TASK gives an O vacancy near the interface of amorphous SiO2 on amorphous InGaZnO4 (4.3 Å into the amorphous InGaZnO4 from interface 2, at a site bonded to 4 Zn) (remark: one site in one model; the glass itself may hold the carrier; a nearby site is lower; a lower state of another sort isn't counted; includes a wider rearrangement of the stack; not converged with the cell's size; a lower structure may be missing; the same calculation in HSE06 missed its lab check) a Fermi level above the amorphous InGaZnO4 VBM at which charge states +2 and 0 have equal formation energy of 1.83 eV.

TASK gives near-interfacial V_O in an amorphous HfO2/InGaZnO4 bilayer, both layers amorphous (z = 5.1 Å into a-InGaZnO4 (z = 0 at interface 1), bonding neighbors: 2 Ga, 1 In, 1 Zn) (remark: one site in one model; a metastable level in HSE06; the same calculation in HSE06 missed its lab check) a Fermi level above the amorphous InGaZnO4 VBM at which charge states +1 and 0 have equal formation energy of 1.45 eV.

HSE06 gives O vacancy with added S near the amorphous Al2O3/amorphous InGaZnO4 interface (2.4 Å deep in a-InGaZnO4, measured from interface 1) (remark: one site in one model; the glass itself may hold the carrier; includes a wider rearrangement of the stack; this method missed its lab check) a Fermi level above the amorphous InGaZnO4 VBM at which charge states +4 and 0 have equal formation energy of 1.79 eV and a Fermi level above the amorphous InGaZnO4 VBM at which charge states +2 and 0 have equal formation energy of 1.76 eV.